First-principles data

* Ta5Si3 (space group Fmmm), In substituting for Si (10-fold site), 1 in 12: PBEsol average DOS within approximately ±0.4 eV of the Fermi level 0.344 states/eV per atom
* RbCa2Cl5 (space group Immm, no. 71), neutral copper interstitial defect, 32-atom cell, from the pure elements: SevenNet-l3i5+D3(BJ) (machine-learned potential) (remark: doubtful) defect formation enthalpy ΔH_f 1.2 eV